DFT results

- LaTmO3 (Pnma): RPBE energy of hydrogen adsorption with the revised Perdew–Burke–Ernzerhof (RPBE) functional 0.74 eV